Mo (space group No. 229), freestanding (110) thin film (t = 0.67 nm), 3 atomic layers, with 7.1 Cl atoms/nm² adsorbed in an ordered layer on the top face, 300 K, current along [1-1-1]
functional: PBEsol on rescaled r²SCAN geometries
remark: not checked against measurements; the adsorbed atoms are so close that they probably repel and overlap
ballistic Landauer conductance per unit width at μ − E_F = -0.2 eV: 10.5 G₀/nm
ballistic Landauer conductance per unit width at μ − E_F = -0.1 eV: 10.2 G₀/nm
ballistic Landauer conductance per unit width at μ − E_F = +0.1 eV: 10.1 G₀/nm
ballistic Landauer conductance per unit width at μ − E_F = +0.2 eV: 10.8 G₀/nm